Simulation summary

Q: What does PBEsol ΔSCF on r2SCAN+rVV10 geometries give for an O atom (bonded to H and O; donating an H bond to O) of intact adsorbed H2O2 on clean amorphous InGaZnO4 (areal coverage of 0.86 per square nanometer) (remark: not checked against measurements; one small patch, and a learned potential made the glass; at best metastable, as a reacted form is lower; less sure, as electrons probably drifted into a level that the hole pulls down)?
A: The ΔE_B(O 1s) relative to gas-phase H2O2 (O bonded to H and O) is -2.40 eV.